## Mg-Au-Pb-Sn compound MgAu₂PbSn₂ (R3m), (11-20) surface, 4.6 Å thick film
PBEsol results
work function: 4.0 eV

## D019 WIr₃, rhenium incorporated on the tungsten sublattice (ReW), 1 out of 6
r2SCAN results
ΔE_sub: 0.9 eV

## HfPdSi (Pnma), (001) surface, 15.2 Å film
PW91 results
work function: 3.5 eV

## Sr₂MgB₂O₆(100) (C2/m), 12.0 Å thick film
PBE results
ionisation energy: 4.4 eV